{"compound": "4H-SiC", "space_group": "P63mc", "system": "vanadium (V, which isn't a vacancy) on Si's site next to interstitial F, 4H polytype, charge +1, Cs symmetry", "method": "DFT (r2SCAN)", "remark": "further local modes may be missing", "fluorine–carbon bond distance in the defect center [angstrom]": 1.452, "net integrated spin magnetization [μ_B]": 1}
{"compound": "α-cristobalite SiO2(101) slab terminated by 2.4 Me3SiO and 2.4 OH groups per nm² of surface", "system": "F atom (in C2HF3O2; bonded to C; one of 3 alike) of reacted CF3COOH (turned into C3H4F3O2 (with CH3 from the slab, on Si)), areal coverage of 0.61 per square nanometer", "method": "r2SCAN+rVV10", "remark": "one of several forms of this termination; other products may be lower", "d(F–C) [angstrom]": 1.34, "height z (z = 0 at the top heavy atom of the adsorbate-free surface) [angstrom]": 0.8}